DFT results

Formula & Case & Theory & Remark & Local s spin magnetization inside the PAW sphere [electrons] & l = 1 projected spin population in the atom's PAW augmentation sphere [electrons] \\
\hline
underdense amorphous InGaZnO$_{4}$ of density 5.24 g/cm³ & O atom (neighbours Zn at 2.00 Å (which has 3 O), In at 2.19 Å (6 O), In at 2.30 Å (5 O), In at 2.41 Å (5 O); 2.95 Å from the defect) at an O vacancy (charge +1; the missing O was bonded to 1 In and 2 Zn; nearest metals Zn at 2.1 Å, Zn at 2.2 Å, In at 2.2 Å, Zn at 3.5 Å and In at 5.0 Å) & DFT-r2SCAN & a learned potential made the glass; this form is never the stable one in HSE06 & 0.013 & 0.066 \\